DFT results

According to DFT-r2SCAN, hexagonal SmCuPb (space group P6₃/mmc) has a volume of 23.6 Å³/atom.